[r2SCAN] Rb2SCl4 (#139): bulk modulus = 13 GPa
[PET-OMat-S (machine-learned potential)] CaLiP (#194): bulk modulus = 50 GPa